crystal; case; theory; mean distance from Si to 4 As neighbours (for the defect's Si, 64-site cell, one k-point) [Å]
AlAs; complex formed by a silicon-for-aluminum substitution and a vacant aluminum site, q = -2, point group Cs; PBEsol at r2SCAN's lattice; 2.409